Task: estimate the DFT (PBEsol) result for the (11-20) surface of HfSe (P-6m2) (5.2 Å film).
Answer: surface energy 1.53 J/m²

Q: What does DFT (PBEsol) give for a neutral silicon-on-tin antisite defect in zincblende SiSn (32-atom cell)?
A: The mean outward shift of the defect site's first shell of neighbours is -0.187 Å and the largest shift of a host atom is 0.187 Å.

Task: estimate the DFT (PBEsol) result for orthorhombic magnesium silicon nitride(010) (12.9 Å film).
Answer: ionization energy 5.53 eV

Task: estimate the DFT (PBE) result for rock-salt TiN (Fm-3m) (remark: doubtful: it includes the strain energy of another functional's geometry).
Answer: formation energy -1.71 eV per atom
Experimentally, it has a formation enthalpy of -337.6 kJ/mol (osbornite, 298 K).

Task: estimate the DFT (PBE) result for Zn5S2Se2Te(11-20) (R3m) (4.0 Å film).
Answer: ionization energy 5.66 eV

Q: What does DFT (r2SCAN) give for a neutral Li interstitial in Ga2AlP3 (Cm) (30-atom cell)?
A: The largest shift of a host atom is 0.069 Å.

Q: What does rigid-ion Morse (force field) give for MgZnSiO4 (Imma)?
A: The bulk modulus is 189 GPa.

Task: estimate the DFT (PBE) result for substitutional zirconium on the tantalum site in Hf2TaNbN4 (P3m1) (1 in 4).
Answer: substitution energy -1.27 eV

Task: estimate the revPBE result for Ta2NbSi9C12 (P31m) (remark: doubtful: it includes the strain energy of another functional's geometry).
Answer: energy of mixing from TaSi3C4 and NbSi3C4 in the P3m1 structure 0.145 meV/atom

Q: What does MACE-MPA-0 (machine-learned potential) give for WMoGe2Si2 (Amm2)?
A: The formation energy is -0.22 eV per atom.

Q: What does DFT (PBEsol) give for In2GaSb2Bi (Imm2) (remark: doubtful)?
A: The shear modulus (Hill average) is 20.64 GPa, the Young's modulus (Hill average) is 53.46 GPa, the Poisson's ratio (Hill average) is 0.295, the longitudinal speed of sound in a polycrystal is 3.376 km/s, the transverse speed of sound in a polycrystal is 1.820 km/s and the elastic Debye temperature is 187.8 K.

Task: estimate the DFT (PBEsol) result for the (110) surface of Fe5PtNi4 (P4/mmm) (5.4 Å film).
Answer: work function 4.88 eV

Q: What does HSE03 give for GaInAsBi(11-20) (P3m1) (8.7 Å film)?
A: The calculated smallest direct gap is 1.148 eV.

Q: What does HSEsol give for a neutral S vacancy (next to 3 Cd and 1 Zn) in CdZnS2 (P3m1) (36-atom cell)?
A: The calculated widest gap near the Fermi level is 2.775 eV and the calculated gap between filled and empty levels is 2.775 eV.

Task: estimate the DFT (PBE) result for the (100) surface of In3PAsSb (Imm2) (4.4 Å film).
Answer: mean distance to the nearest neighbour 2.610 Å, distance between the film's outermost nuclei 4.269 Å and shortest distance between two atoms 2.508 Å

Q: What does HSE06@PBE give for the (100) surface of Cd2ZnS2Se (I-4m2) (8.1 Å film)?
A: The ionization energy is 6.32 eV.